crystal	case	method	remark	binding energy (positive if bound) relative to 2 separate atoms of interstitial H 4.0 Å into the amorphous SiO₂, Fermi level at the VBM of amorphous HfO₂ [eV]
near-interfacial V_O defect containing 2 added H atoms, a-HfO₂ on a-SiO₂	0.3 Å from interface 1 on the amorphous HfO₂ side	HSE06	one site in one model; a lower structure may be missing; the passivant doesn't stay bonded at the defect; a nearby site is lower; a lower state of another sort isn't counted; an unsure charge correction; not checked against measurements	0.22